DFT results

DFT (r2SCAN) run on Pt2 Sn3 Sr3 (C2/m, No. 12) finished: principal EFG component V_zz at the Pt site = 36.7 ×10²¹ V/m², EFG asymmetry parameter η at the Pt site = 0.46
r²SCAN+rVV10 run on Ge2TeSe (Pm) finished: principal EFG component V_zz at the Te site = -2.48 ×10²¹ V/m², EFG asymmetry parameter η at the Te site = 0.87
DFT (r2SCAN) run on F6 Ir1 Na3 (P2₁/c, No. 14) finished: principal EFG component V_zz at the Ir site = -1.87 ×10²¹ V/m², EFG asymmetry parameter η at the Ir site = 0.72, size of the Ir NMR quadrupolar coupling C_Q = 36.9 MHz, maximum iridium nuclear quadrupole resonance (NQR) frequency = 20.0 MHz
r²SCAN+rVV10 run on C₁₂H₁₀Hg (P2₁/c, No. 14) finished: principal EFG component V_zz at the Hg site = -124 ×10²¹ V/m², EFG asymmetry parameter η at the Hg site = 0.13, size of the Hg NMR quadrupolar coupling C_Q = 1163 MHz, maximum mercury nuclear quadrupole resonance (NQR) frequency = 583 MHz